According to MS2, CdCr2Se4 spinel has a maximum local spin moment of 2.802 Bohr magnetons.
At the LDA level, a neutral vacant Au site in NaAuF4 in I4/mcm (calculated in a cell of 24 atoms) shows a maximum local spin moment of 0.338 Bohr magnetons.
According to LDA, MnSe in C2/m (under +2% of biaxial strain in the (11-20) plane) has a maximum local spin moment of 4.443 Bohr magnetons.
At the PBE level, an atomically thin sheet of CrSiTe3 in R-3 (thickness of 3 layers) shows a maximum local spin moment of 2.901 Bohr magnetons.
At the optB86b-vdW level, MoCoSi in F-43m shows a maximum local spin moment of 0.320 Bohr magnetons.
According to PBE, LuTiB2O6 in R-3 has a maximum local spin moment of 0.879 Bohr magnetons and a LuBO3–TiBO3 mixing energy (R-3c endmembers as reference) of 13.22 meV per atom.
In experiments on MnS (α, Fm-3m), the ordered moment is 5 μB (for Mn, low temperature, neutron diffraction). According to r²SCAN+rVV10, MnS in Cmc21 has a maximum local spin moment of 4.076 Bohr magnetons.
According to PBEsol, MnFe2Al in I4/mmm has a maximum local spin moment of 2.075 Bohr magnetons.